Simulation summary

crystal & symmetry & case & experiment & theory & remark & result \\
\hline
ordered Sn$_{0.25}$Si$_{0.25}$Ge$_{0.5}$ & R3m & (11$\bar{2}$0) surface, 4.1-Å-thick slab passivated with hydrogen & - & GGA-PBEsol & - & E$_{vac}$ − E$_{CBM}$ 3.12 eV \\
ordered Mg$_{0.5}$Zn$_{0.5}$F$_2$ & Cmmm & point defect V$_{\mathrm{Mg}}$[0], biaxially strained by -2% in the (001) plane (tetragonal {001}), cell of 24 atoms & - & LDA & - & net spin magnetic moment per cell 2 μ_B; highest spin moment of any atom 0.239 μ_B \\
GaTeCl & Pnnm & 2D sheet, layer count 3 & - & PBE+D3(BJ) & - & mean NN distance 2.368 Å; thickness between the outermost atoms 19.50 Å; average interlayer distance d 7.166 Å \\
TaNbCN & Pmm2 & O substituting for C (next to 2 Nb and 4 Ta), 1 in 8 & - & r²SCAN & - & lattice parameter a 2.873 Å; unit cell dimension b 2.989 Å; unit-cell edge length c 10.34 Å; average nearest-neighbor distance at the 6-coordinate dopant site 2.272 Å; lattice volume change on a per-atom basis -0.318 % \\
MgZn$_2$Te$_3$ & P3m1 & (11$\bar{2}$0) surface, film 4.4 angstroms in thickness & - & vdW-DF-cx & - & E$_{vac}$ − E$_{CBM}$ 2.74 eV \\
Ti4HgPbC2 & P-6m2 & neutral Ti interstitial, 32-atom cell & - & GGA-PBE & - & density of states within about 0.4 eV of the Fermi energy 0.486 states/eV per atom \\
NaBiS$_2$ & R$\bar{3}$m & - & - & PET-OMat-S (machine-learned potential) & - & formation energy -0.75 eV atom⁻¹ \\
Rb$_2$AgSbI$_6$ & P4/mmm & - & - & GGA-PBEsol & - & volume per atom 41.7 A^3/atom \\
Sn2Mo2S7Se & Pm & neutral Se-on-Mo antisite (next to 6 S), 24-atom cell, from the pure elements & - & PET-OMAD-S (machine-learned potential) & doubtful: it includes the strain energy of another functional's geometry & formation energy E$_f$ 3.14 eV \\
zinc-blende CdS & F-43m & neutral S vacancy, 32-atom cell, S-rich & - & PBE+D3(BJ) & doubtful: it includes the strain energy of another functional's geometry & formation energy E$_f$ 2.60 eV \\
ordered Mo$_{0.5}$W$_{0.5}$N & P$\bar{6}$m2 & point defect V$_{\mathrm{Mo}}$[0], periodic cell with 32 atoms & - & GGA-PBEsol & - & average outward breathing displacement of the defect's nearest neighbours 0.016 Å; maximum host-atom displacement Δr$_{max}$ 0.122 Å \\
InGaNAs & Pmm2 & - & - & GGA-PBEsol & - & volume per atom 18.5 A^3/atom \\
TiZnGa$_2$ & P4/mmm & point defect Ag$_{\mathrm{Zn}}$, 1 out of 8 & - & GGA-PBE & - & lattice parameter a 3.987 Å; unit-cell edge length c 3.882 Å; average nearest-neighbor distance at the 12-coordinate dopant site 2.816 Å; lattice volume change on a per-atom basis 0.981 % \\
Ru$_2$CoNi$_3$Al$_6$ & Cmmm & (010) surface, film 18.7 angstroms in thickness & - & GGA-PBEsol & - & density of states within about 0.2 eV of the Fermi energy 0.425 states/eV per atom \\
C14 HfOs$_2$ & - & - & - & r²SCAN & - & density of states within about 0.4 eV of the Fermi energy 0.824 states/eV per atom \\
Hf$_2$ZrS$_5$Se & P3m1 & point defect Sb$_{\mathrm{Se}}$, 1 out of 4 & - & PET-OMat-S+D3(BJ) (machine-learned potential) & - & ΔE$_{sub}$ 2.46 eV \\
pyrite-type PdSe$_2$ & - & - & PdSe2 (distorted pyrite-type orthorhombic, Pbca): density = 6.77 g/cm³ & LDA & - & lattice parameter a 6.092 Å; ρ$_{calc}$ 7.766 g/cm³; mean NN distance 2.504 Å; min. internuclear distance 2.487 Å \\
cubic SbNa3 & Fm-3m & (110) surface, 5.3 Å film & - & r²SCAN & - & surface formation energy 0.37 J/m² \\
Pt$_3$SSe$_5$ & P31m & 2D sheet, layer count 2 & - & HSE06 & doubtful & ionisation energy 5.44 eV \\
Ga$_2$AlPAs$_2$ & Cm & - & - & GGA-PBEsol & - & calculated band-gap energy 1.26 eV \\
InGa3As3Sb & Cm & - & - & WC & doubtful: it includes the strain energy of another functional's geometry & formation energy -0.21 eV atom⁻¹ \\
Cu2ZnSnSTe3 & P1 & - & - & GGA-PBEsol & - & formation energy -0.24 eV atom⁻¹ \\
Ge4SSeTe2 & No. 6 & - & - & HSE06@PBE & - & calculated min. direct gap 1.056 eV \\
Pb$_3$CdTe$_4$ & R$\bar{3}$m & (11$\bar{2}$0) surface, film 9.0 angstroms in thickness & - & GGA-PBEsol & - & mean NN distance 2.956 Å; slab thickness between the outermost nuclei 7.426 Å; min. internuclear distance 2.810 Å \\
MoMn & Cmmm & (010) surface, film 4.2 angstroms in thickness & - & WC & - & workfunction 4.26 eV \\
ordered MoSe$_{0.25}$Te$_{1.75}$ & P3m1 & point defect H$_{\mathrm{i}}$[0], relative to the pure elements, supercell of 36 atoms & - & SevenNet-l3i5 (machine-learned potential) & doubtful: it includes the strain energy of another functional's geometry & formation energy E$_f$ 1.03 eV \\
Co2Ni2Cu3Pd & Pmm2 & - & - & SevenNet-l3i5 (machine-learned potential) & - & elastic Debye temperature θ$_D$ 385.9 K \\
ordered In$_{0.5}$Sc$_{0.5}$N & Cm & point defect Ge$_{\mathrm{N}}$ (site 2 of 6), 1 out of 18 & - & r2SCAN+D3(BJ)-ATM & doubtful: it includes the strain energy of another functional's geometry & ΔE$_{sub}$ 4.09 eV \\
Na4Ag4SeSTe2 & I4mm & Cd substituting for Ag, 1 in 8 & - & GGA-PBEsol & - & lattice parameter a 6.129 Å; unit-cell edge length c 14.74 Å; average nearest-neighbor distance at the 10-coordinate dopant site 3.027 Å; lattice volume change on a per-atom basis 2.336 % \\
zinc blende Sn$_{0.5}$Ge$_{0.5}$ & - & (110) surface, 10.8-Å-thick slab passivated with hydrogen & - & GGA-PBEsol & - & film thickness t between the outermost non-hydrogen atom centers 8.558 Å; shortest distance between non-H atoms 2.623 Å \\
gamma-Ge$_3$N$_4$ & - & - & - & GGA-PBE & - & m$_e$* 0.18 mₑ \\
wurtzite CdSe & P63mc & (10-10) surface, 11.4 Å film & CdSe (wurtzite, P63mc): electron affinity = 4.95 eV (300 K) & PBE+D3(BJ) & - & E$_{vac}$ − E$_{CBM}$ 4.49 eV \\